Simulation summary

In5Al3As8 [Cm], Ge substituting for Al (site 2 of 3), 1 in 6
functional: r2SCAN+rVV10
remark: doubtful: it includes the strain energy of another functional's geometry
energy of substitution: 1.85 eV

AuAg3 [I4/mmm], In dopant on an Au site (InAu), site fraction 1/8
functional: hybrid DFT (HSE06)
remark: doubtful
energy of substitution: -0.24 eV

B20 RuSi, Au dopant on a Si site (AuSi), site fraction 1/16
functional: BEEF-vdW
energy of substitution: 3.50 eV

NiAlGe [F-43m], Co dopant on a Ni site (CoNi), site fraction 1/8
functional: vdW-DF-cx
remark: doubtful: it includes the strain energy of another functional's geometry
energy of substitution: 0.34 eV

NbW4CN4 [P3m1], As dopant on a N site (AsN) (site 2 of 4), site fraction 1/16
functional: DFT (LDA)
remark: doubtful: it includes the strain energy of another functional's geometry
energy of substitution: 3.84 eV

h-W2N3, C dopant on a N site (CN) (3-fold site), site fraction 1/24
functional: DFT (r2SCAN)
remark: doubtful: it includes the strain energy of another functional's geometry
energy of substitution: 2.26 eV

SrRh6As4 [P-6m2], Sn substituting for As (9-fold site), 1 in 12
functional: r2SCAN+SOC
remark: doubtful: it includes the strain energy of another functional's geometry
energy of substitution: 0.45 eV

MgSiPAs [I212121], Te dopant on an As site (TeAs), site fraction 1/10
functional: hybrid DFT (HSE06)
remark: doubtful: it includes the strain energy of another functional's geometry
energy of substitution: 1.37 eV

Sr2PdNiAs4 [Pm], Cd dopant on a Pd site (CdPd), site fraction 1/4
functional: hybrid DFT (HSE06)
energy of substitution: 1.57 eV

L12 VPd3, K dopant on a vanadium site (K_{V}), site fraction 1/8
functional: DFT (r2SCAN)
remark: doubtful
energy of substitution: 1.99 eV

Ga4Al3Sb7 [P1], Zn substituting for Al (site 1 of 2), 1 in 6
functional: mBEEF
remark: doubtful: it includes the strain energy of another functional's geometry
energy of substitution: 0.71 eV

Cu4Ga3AlSe8 [P1], As substituting for Se (site 4 of 8), 1 in 16
functional: hybrid DFT (HSE06)
remark: doubtful: it includes the strain energy of another functional's geometry
energy of substitution: 1.79 eV

Cu2SnS3 [Cc], Bi substituting for S (site 3 of 3), 1 in 18
functional: DFT (r2SCAN)
energy of substitution: 2.29 eV

Sc4As3Te [Cmmm], I dopant on a Te site (ITe), site fraction 1/4
functional: r2SCAN+D3(BJ)-ATM+SOC
remark: doubtful: it includes the strain energy of another functional's geometry
energy of substitution: 0.80 eV

LaPdP [P63/mmc], Ag substituting for Pd, 1 in 8
functional: MACE-MPA-0 (machine-learned potential)
energy of substitution: 1.28 eV

MgSnSb2 [I-42d], In dopant on a Mg site (InMg), site fraction 1/10
functional: hybrid DFT (HSE06)
remark: doubtful
energy of substitution: 0.83 eV